{"formula": "LiTlPuBr6", "sg": "#163", "xc": "r²SCAN+rVV10", "hole effective mass in the ab plane [m_e]": 1.1, "hole effective mass along [001] [m_e]": 0.84}
{"formula": "La3AcZr4O14", "sg": "R-3m", "xc": "r2SCAN meta-GGA", "hole effective mass in the ab plane [m_e]": 2.0, "hole effective mass along [001] [m_e]": 1.7}
{"formula": "Y2OSe2", "sg": "#62", "xc": "r2SCAN meta-GGA", "mh* (∥ a) [m_e]": 0.59, "hole effective mass along the b axis [m_e]": 2.2, "hole effective mass along [001] [m_e]": 2.5}
{"formula": "LiGa(BO3)(OH)·H2O", "sg": "#9", "xc": "r²SCAN+rVV10", "hole effective mass along the b axis [m_e]": 2.4, "mh* (∥ a) [m_e]": 2.7}
{"formula": "Cs2SrH2Cl2", "sg": "#139", "xc": "r²SCAN+rVV10", "hole effective mass in the ab plane [m_e]": 1.6}
{"formula": "K3YNp2S6", "sg": "#12", "xc": "r²SCAN+rVV10", "mh* (∥ a) [m_e]": 0.93, "hole effective mass along the b axis [m_e]": 0.96, "effective mass of holes along c* [m_e]": 13}
{"formula": "Li2AgScI6", "sg": "R3", "xc": "r²SCAN+rVV10", "hole effective mass in the ab plane [m_e]": 2.6, "hole effective mass along [001] [m_e]": 3.8}
{"formula": "Na2InCl5", "sg": "Cmcm", "xc": "r²SCAN+rVV10", "hole effective mass along [001] [m_e]": 0.52, "hole effective mass along the b axis [m_e]": 8.6}
{"formula": "RaNH", "sg": "I4mm", "xc": "r2SCAN meta-GGA", "hole effective mass in the ab plane [m_e]": 0.76, "hole effective mass along [001] [m_e]": 1.7}
{"formula": "C11H9NO4", "sg": "#4", "xc": "r²SCAN+rVV10", "hole mass 4° off the c-axis [m_e]": 4.3, "hole effective mass at 4° from the normal to the bc plane [m_e]": 8.9, "hole effective mass along the b axis [m_e]": 18}
{"formula": "RbSnSbTe3", "sg": "P21/m", "xc": "r²SCAN+rVV10", "hole effective mass along the b axis [m_e]": 0.44, "effective mass of holes in a direction inclined at 20° to [101] [m_e]": 0.59, "effective mass of holes in a direction inclined at 6° to [10−1] [m_e]": 1.6}
{"formula": "Ho2OSeF2", "sg": "#176", "xc": "r2SCAN meta-GGA", "hole effective mass in the ab plane [m_e]": 19, "hole effective mass along [001] [m_e]": 0.37}
{"formula": "Tl2CdGeO4", "sg": "#31", "xc": "r²SCAN+rVV10", "mh* (∥ a) [m_e]": 0.47, "hole effective mass along [001] [m_e]": 1.0, "hole effective mass along the b axis [m_e]": 3.4}
{"formula": "C16H11AgN4O3", "sg": "#2", "xc": "r²SCAN+rVV10", "hole effective mass at 20° from the normal to the bc plane [m_e]": 29, "hole mass 12° off the c-axis [m_e]": 41}
{"formula": "MgHg(SO4)2", "sg": "#12", "xc": "r2SCAN meta-GGA", "effective mass of holes in a direction inclined at 4° to [101] [m_e]": 1.6, "hole effective mass along the b axis [m_e]": 2.1, "effective mass of holes in a direction inclined at 4° to [10−1] [m_e]": 4.0}
{"formula": "Na5LiMn2(CO3)2(PO4)2", "sg": "Pm", "xc": "r²SCAN+U", "hole effective mass along the b axis [m_e]": 36}
{"formula": "C12H8CoN2O6", "sg": "#15", "xc": "r²SCAN+rVV10", "hole effective mass along the b axis [m_e]": 37}
{"formula": "HgZr(AsO4)2", "sg": "#12", "xc": "r2SCAN meta-GGA", "hole effective mass along the b axis [m_e]": 2.1, "hole effective mass at 9° from the normal to the bc plane [m_e]": 2.2, "hole mass 9° off the c-axis [m_e]": 7.3}
{"formula": "ThU4O10", "sg": "#5", "xc": "r²SCAN+U", "hole effective mass along the b axis [m_e]": 4.5, "hole effective mass along [001] [m_e]": 4.6}
{"formula": "barium diselenide", "sg": "#12", "xc": "r²SCAN+rVV10", "hole mass 9° off the c-axis [m_e]": 0.13, "hole effective mass at 9° from the normal to the bc plane [m_e]": 0.71, "hole effective mass along the b axis [m_e]": 1.3}
{"formula": "CsBa(BH4)3", "sg": "#18", "xc": "r2SCAN meta-GGA", "hole effective mass along [001] [m_e]": 1.4, "hole effective mass along the b axis [m_e]": 5.5, "mh* (∥ a) [m_e]": 5.7}
{"formula": "Cs2NaMn(CN)6", "sg": "#14", "xc": "r2SCAN meta-GGA", "hole mass 16° off the c-axis [m_e]": 9.3, "hole effective mass along the b axis [m_e]": 12, "hole effective mass at 16° from the normal to the bc plane [m_e]": 22}
{"formula": "LaTmS3", "sg": "P21/m", "xc": "r2SCAN meta-GGA", "hole effective mass at 17° from the normal to the bc plane [m_e]": 0.44, "hole effective mass along the b axis [m_e]": 1.1, "hole mass 17° off the c-axis [m_e]": 1.6}
{"formula": "C30H28N4", "sg": "#2", "xc": "r²SCAN+rVV10", "effective mass of holes in a direction inclined at 18° to [1−11] [m_e]": 3.4, "mh at 13° to [100] [m_e]": 5.6, "effective mass of holes in a direction inclined at 28° to [011] [m_e]": 14}